Task: estimate the r²SCAN result for the Si(Al) defect in zinc-blende AlAs [No. 216] (remark: this charge state isn't settled).
Answer: d_min(Si–As), q = 0 2.44 Å and Δr(Si) from the lattice site, q = 0 0.11 Å